Computed values

aqueous [SiO2(C2H3O2)(OH)]²⁻, tetrahedral, singlet, ligand bound by 1 carboxyl O; ligand, in any protonation state: acetate / ωB97M-V/SMD//B3LYP-D4 with no outer waters / WBI of the Si–O bond to the ligand's carboxyl group 0.47 / WBI(Si–O_oxo) 1.03 / WBI of the Si–O(hydroxide) bond 0.63
[Si(C2H3O2)(OH)3](aq), tetrahedral, singlet, ligand bound by 1 carboxyl O; ligand, in any protonation state: acetate / ωB97M-V/SMD//B3LYP-D4 with no outer waters / WBI of the Si–O bond to the ligand's carboxyl group 0.61 / minimum Si–OH Wiberg bond order 0.77 / Si–OH Wiberg bond order (highest value) 0.78
[Si(C7H5O3)(OH)3](aq), tetrahedral, singlet, ligand bound by 1 carboxyl O, protonated at phenolic O; ligand, in any protonation state: salicylate / ωB97M-V/SMD//B3LYP-D4 with no outer waters / WBI of the Si–O bond to the ligand's carboxyl group 0.59 / minimum Si–OH Wiberg bond order 0.77 / Si–OH Wiberg bond order (highest value) 0.78